Computed values

Formula; Symmetry; System; Method; Remark; ΔE_f [eV per atom]
Ir2Si; No. 62; -; PBEsol; -; -0.5
Rb2TeSeS4; P1; -; r2SCAN; -; -0.6
Cu2TlInSe4; I-4; 1 + 1 superlattice; PET-OMat-S (machine-learned potential); -; -0.3
SbP5; No. 8; -; RPA@r2SCAN; doubtful: it includes the strain energy of another functional's geometry; 0.1
Cd2Mg4S2Te3Se; No. 8; -; PET-OMAD-S (machine-learned potential); -; -0.9
V2Cr2GaSnC2; No. 156; 1 + 1 superlattice; PET-OMat-S (machine-learned potential); -; -0.2
InBiTeSe; No. 160; 1 + 1 superlattice; PBEsol; -; -0.3
FrCsPtH2; I4mm; 1 + 1 superlattice; vdW-DF2; -; -0.4
NbMoN2; No. 194; -; vdW-DF; -; -1.0
LuHfMnNi2; No. 59; 2 + 2 superlattice; PET-OMat-S (machine-learned potential); -; -0.3
TaTiCo2Pt2Al2; No. 25; 1 + 1 superlattice; r2SCAN; -; -0.5
YLuAg2Te4; No. 164; 2 + 2 superlattice; SCAN; doubtful: it includes the strain energy of another functional's geometry; -1.0
Ge2SeTe; -; nanosheet; r2SCAN+rVV10; -; 0.0
SrPt2GeSi; No. 129; -; PET-MAD-S 1.6 (machine-learned potential); -; -0.9
Ti2Fe3Pt3; No. 47; -; MACE-MPA-0 (machine-learned potential); -; -0.6
TaNbCr3Co; No. 13; 2 + 2 superlattice; MACE-MPA-0 (machine-learned potential); -; -0.1
Ti2C; Fd-3m; -; MS-PBEl; doubtful: it includes the strain energy of another functional's geometry; -0.7
TaZn3; No. 187; -; r2SCAN; -; 0.1
ZnInAsSe; No. 160; -; HSE06; -; -0.6
ZrV2C; Cmcm; -; PBEsol; -; -0.4
Ag2Pt; P-3m1; -; PBEsol; -; 0.0
Tl2Al2P2SbAs; No. 25; 1 + 1 superlattice; PBEsol; -; 0.0
CsPbP; No. 160; -; PBEsol; -; -0.3
GaAlO2; No. 166; -; PBEsol; -; -2.3
LiBa2CuO4; No. 123; -; BEEF-vdW; doubtful: it includes the strain energy of another functional's geometry; -1.9
ZnCd5Se2Te4; No. 156; -; PBEsol; -; -0.4
Ni2Pd2Au; No. 59; 2 + 2 superlattice; HSE06; doubtful: it includes the strain energy of another functional's geometry; -0.1
Cs2MoBr6; No. 164; -; PET-OMat-S (machine-learned potential); -; -1.3
Hf2Zr2MnFe3; P4/mmm; 4 + 4 superlattice; PBEsol; -; -0.2
Sr2FeCuO4; Amm2; 1 + 1 superlattice; PBEsol; -; -1.9
SrPtSnSiGe; P4mm; 1 + 1 superlattice; HSE06; -; -0.6
VCoSiGe; No. 11; 2 + 2 superlattice; HSE06; -; -0.2